When neutral Ir(Al) in Hf3IrAu2Al3 (No. 157) (27-atom cell, chemical potentials of the pure elements) is calculated with r2SCAN, the E_f is 1.01 eV.